Compound  Symmetry  System  Theory  Result
CaAu₂Al  #194  Ca-site Hf (Hf_Ca), 1 in 8  HSE06  mean density of states in a window of roughly ±0.4 eV centred on EF 0.281 states/eV per atom
ZrGa₂Al₃  #15  (0 0 1) facet, 3.9 Å film  PBEsol  surface energy σ 1.17 J m-2